[r²SCAN-D4//ωB97X-D3(BJ)] the gas-phase dissociative electron attachment e⁻ + AcOH → CH2C(O)OH + H⁻, parent molecule: acetic acid (remark: not checked against measurements): thermochemical threshold energy at 0 K = 3.28 eV
[ωB97M-V//ωB97X-D3(BJ)] the gas-phase dissociation Cu(NEtMe) → Cu + NEtMe (remark: not checked against measurements): bond dissociation energy at 0 K = 1.90 eV
[ωB97M-V//ωB97X-D3(BJ)] gas-phase EI fragmentation GaBr2I + e⁻ → [GaBrI]⁺ + Br + 2e⁻ (remark: not checked against measurements): thermochemical threshold energy at 0 K = 10.96 eV
[optB88-vdW//rev-vdW-DF2] CH3CH2I/Ru(0001) adsorption system (remark: the same calculation in rev-vdW-DF2 missed its lab check): adsorption energy (negative if bound) = -1.40 eV, formation energy (against CH4(g), HI(g) and H2(g)) = -0.19 eV
[r2SCAN meta-GGA] am-InGaZnO4, Ga atom (bonded to 4 O; 3.61 Å from the defect) at interstitial H (charge -1; as H on metal; nearest metals In at 1.7 Å, Ga at 1.9 Å, Ga at 2.9 Å, In at 3.4 Å and In at 3.5 Å) (remark: not checked against measurements; a learned potential made the glass; usually not the lowest form at this charge; without the cell's charged background, about 0.2 eV higher per unit of positive charge; with the core hole its sign may differ): initial-state Ga 1s binding-energy shift (relative to its element's mean in the defect-free film) = -0.17 eV, initial-state Ga 1s binding-energy shift (relative to the same atom without the defect) = 0.02 eV
[r²SCAN-D4//PBE0-D3(BJ)] gas-phase reaction GaMe2(O2CH) → GaHMe2 + CO2 (remark: not checked against measurements): activation enthalpy at 298 K (one step) = 133.1 kJ/mol
[TASK] hcp Pb (#194) (remark: not checked against measurements; the lattice has imaginary phonons at 295 K in one or more functionals): ballistic conductance per area (across the (0001) plane) = 0.888 ×10¹⁵ S/m², ballistic conductance per area (across the (10-10) plane) = 0.822 ×10¹⁵ S/m², ballistic conductance per area (across the (11-20) plane) = 0.797 ×10¹⁵ S/m², ballistic conductance per area (across the (10-11) plane) = 0.873 ×10¹⁵ S/m², ballistic conductance per area (mean over all planes) = 0.865 ×10¹⁵ S/m²
[RPBE] Mg at the Σ11 (113)[1-10] symmetric tilt grain boundary in fcc Cu, one solute atom per 0.85 nm² (remark: the same calculation in r2SCAN missed its lab check): segregation energy from a substitutional site in bulk Cu (negative if bound) (most stable site) = -0.21 eV